At the PBEsol on HSE06 geometries level, an In vacancy neighboring an Al dopant on a Zn site (V_In–Al_Zn) in InGaZnO4 in P2/m (Ga and Zn ordered in rows, charge -1, spin 1/2, on the In site with 6 O at a mean 2.19 Å, about Cs symmetry, nucleus: In with 6 O at 2.15 to 2.22 Å, 3.83 Å from the atom with the most spin) shows a quadrupole coupling eQVzz/h of ¹¹⁵In of 143 MHz and a net spin on the atom (in its Voronoi cell) of 0.000 electrons. At the DD-PBE0 on HSE06 geometries level, a Cr dopant on an In site (Cr_In) in bixbyite In2O3 (charge 0, spin 3/2, on the In site with 6 O at a mean 2.18 Å, about S6 symmetry, nucleus: In with 6 O at 2.13 to 2.24 Å, 3.81 Å from the atom with the most spin, mean of 6 alike) (remark: the sign means little, as η is near 1) shows a quadrupole coupling eQVzz/h of ¹¹⁵In of 117 MHz.